Task: estimate the r2SCAN+rVV10 result for a top Zr atom (originally bonded to 6 F; already out on the surface, 6.4 Å from its lattice site) carrying 2 CH3CN on fluorinated monoclinic ZrO2(-111), with 18.0 F per nm² (in a rebuilt form of the surface, 1.33 nm² cell) (remark: a state may be metastable; includes a rearrangement of the surface; the surface has many rebuilt forms, and lower ones may exist; the surface is metastable, as it has a lower form).
Answer: Bader charge on Zr 2.84 e, Σq_Bader over the ligands 0.21 e, outward relaxation of the Zr atom -0.57 Å, shortest bond distance from the Zr atom to the surface 2.07 Å and number of bonds still linking the Zr atom to the surface 4